DFT results

With SevenNet-l3i5 (machine-learned potential), we obtain for TiMnCrO6 [P312] (+3.6% shear strain between [0001] and [1-100]) (remark: not the ground state; doubtful: the cells may differ in a second way, such as a distortion that only some of them made, so their differences needn't come from the stated change) a strain energy per atom of 2.634 meV atom⁻¹ and a τ of 2.784 GPa.